Calculated properties

Calculations on ordered Ba3Al0.5In1.5O6 (Amm2, no. 38) with MACE-MPA-0 (machine-learned potential) (remark: doubtful: the cell and its end members may not have kept one structure) yield an energy of mixing from Ba3In2O6 and Ba3Al2O6 in the I4/mmm structure of 1.785 meV/atom.